Calculated properties

Formula	Symmetry	Functional	Remark	Bulk modulus K [GPa]
BeLi2GeSe4	Ama2, no. 40	MACE-MPA-0 (machine-learned potential)	doubtful: it relaxed to a cell whose proportions differ from the given one's by over 8%	19